## ZnMn4Nb (F-43m, cubic)
r2SCAN results
perceptual lightness L*: 83
color coordinate a*: 1
CIE 1976 b* coordinate: 4
colour coordinate C* (CIELAB): 4

## Ca2Au2Al3 (C2/m)
r2SCAN results
perceptual lightness L*: 81
color coordinate a*: 2
CIE 1976 b* coordinate: -1
colour coordinate C* (CIELAB): 2

## AuSn3Se2 (I4/mmm)
r²SCAN+rVV10 results
perceptual lightness L*: 83
color coordinate a*: 2
CIE 1976 b* coordinate: 5
colour coordinate C* (CIELAB): 5

## Sn4PtIr3Mg2 (P-4m2, tetragonal)
r2SCAN results
perceptual lightness L*: 80
color coordinate a*: -1
CIE 1976 b* coordinate: 2
colour coordinate C* (CIELAB): 2

## CuScGe (P63mc, hexagonal)
r2SCAN results
perceptual lightness L*: 81
color coordinate a*: -1
CIE 1976 b* coordinate: 9
colour coordinate C* (CIELAB): 9

## HfIrPdIn (F-43m)
r2SCAN results
perceptual lightness L*: 69
color coordinate a*: -5
CIE 1976 b* coordinate: 0.00
colour coordinate C* (CIELAB): 6

## Ca3Pd6Ga2 (Im-3m)
r2SCAN results
perceptual lightness L*: 77
color coordinate a*: 2
CIE 1976 b* coordinate: 10
colour coordinate C* (CIELAB): 10

## Pd8Mg (I4/mmm, tetragonal)
r2SCAN results
perceptual lightness L*: 86
color coordinate a*: 0.00
CIE 1976 b* coordinate: 4
colour coordinate C* (CIELAB): 4

## In4Au2Ca3 (C2/m, monoclinic)
r2SCAN results
perceptual lightness L*: 83
color coordinate a*: -1
CIE 1976 b* coordinate: 8
colour coordinate C* (CIELAB): 8

## AuNi4Er (F-43m, cubic)
r2SCAN results
perceptual lightness L*: 84
color coordinate a*: -2
CIE 1976 b* coordinate: 6
colour coordinate C* (CIELAB): 7

## D022 Ni3Cr
r2SCAN results
perceptual lightness L*: 85
color coordinate a*: -1
CIE 1976 b* coordinate: 1
colour coordinate C* (CIELAB): 2

## Au6MgY (C2/m, monoclinic)
r2SCAN results
perceptual lightness L*: 85
color coordinate a*: 2
CIE 1976 b* coordinate: 11
colour coordinate C* (CIELAB): 11

## Zn2Ni9Ge (P4/mmm, tetragonal)
r2SCAN results
perceptual lightness L*: 85
color coordinate a*: -1
CIE 1976 b* coordinate: 4
colour coordinate C* (CIELAB): 4

## AlGa2Pt4Y (R-3m, rhombohedral)
r2SCAN results
perceptual lightness L*: 84
color coordinate a*: -4
CIE 1976 b* coordinate: 10
colour coordinate C* (CIELAB): 11

## InZnNiTi (F-43m, cubic)
r2SCAN results
perceptual lightness L*: 72
color coordinate a*: -2
CIE 1976 b* coordinate: -4
colour coordinate C* (CIELAB): 5

## Ag2Pd6BP (R-3, rhombohedral)
r2SCAN results
perceptual lightness L*: 78
color coordinate a*: 0.00
CIE 1976 b* coordinate: 0.00
colour coordinate C* (CIELAB): 0.00